Calculated properties

Compound  Symmetry  Case  Method  Remark  Result
NiAs-type ScTe  P63/mmc  r2SCAN structure  LAK + Boltzmann transport with a constant mean free path  the same calculation in r2SCAN missed its lab check; without dispersion, so weakly bound layers or chains may lie too far apart; so anisotropic that a polycrystal's value can lie far from the mean  apparent Hall density at T = 295 K based on the magnitude of the average R_H 3.52 ×10²² cm⁻³; Hall mobility per nm of mean free path at 295 K 0.900 cm²/Vs
the aqueous equilibrium [Bi(H2O)8]³⁺ + H2PO4⁻ ⇌ [Bi(H2PO4)(H2O)7]²⁺ + H2O  -  ligand, in any protonation state: phosphate  r2SCAN-D4/SMD//B3LYP-D4 with no outer waters  the same calculation in ωB97M-V/SMD missed its lab check; the method's mean absolute error on like measurements is 8.8 log units  base-10 logarithm of the binding constant K at 25 °C 7.3
slab model of the monoclinic ZrO2 (010) surface (P21/c, free-standing, 6 cation layers)  -  surface loading of 2 NH3 for every 27 Å² of each face  PBEsol on r2SCAN+rVV10 geometries  not checked against measurements  surface energy γ (mean of both faces, relative to the crystal and free NH3 at 0 K) 0.57 J/m2; energy with respect to the bulk monoclinic (P21/c) phase and isolated NH3 at 0 K 160.4 meV per cation; adsorption energy per NH3 relative to the bare film (negative if favorable) -0.632 eV
gaseous Mo(NMe2)2⁺  -  quartet, cation of: bis(dimethylamido)molybdenum  PBE0-D3(BJ)//ωB97X-D3(BJ)  the doublet is spin-contaminated, so the true gap may differ much  electronic spin-state splitting E_doublet − E_quartet 0.58 eV
amorphous Al2O3 surface with an OH density of 7.2 nm⁻²  -  reaction O-H* + MoCl5 → O-MoCl4* + HCl at a full inhibitor layer of butyltrihydroxysilane (bound by Si(nBu)(OH)3 + OH* → SiC4H11O3* + H2O; 3.6 per nm²), less one molecule per cell,, 1.11 nm² periodic slab model  HSE06-D3(BJ)//r2SCAN+rVV10  not checked against measurements; a product has no bond to the surface, and might desorb; one patch of a glass that a learned potential made; the reference layer relaxed to a lower form; the separated products may be too high; the slab has a lower form  reaction energy from the separated reactants to the separated products -1.65 eV
gaseous Hf(C2H5)Cl3  -  -  ωB97X-D3(BJ)  -  μ_tot 1.47 D
freestanding polar orthorhombic (Pmn2_1) HfO2 (110) slab with 5 cation layers  -  clean slab, indexed to a 3.4 × 5.1 × 3.8 Å bulk cell  one-shot HSE06 on r2SCAN+rVV10 orbitals and geometries  not checked against measurements  surface energy γ (mean of both faces) 1.29 J/m2; relative energy with the bulk monoclinic (P21/c) phase set to zero 512.1 meV per cation; parent bulk phase energy with the monoclinic (P21/c) bulk set to zero 136.2 meV per cation
wurtzite-structure AlN with 8.33% of its cation sites occupied by Lu  -  (0001) epitaxial film, 0% biaxial strain, alloy modeled by one Al44Lu4N48 SQS  PBEsol  the same calculation in r2SCAN+rVV10 missed its lab check  square of the thickness-mode electromechanical coupling factor k_t 10.0 %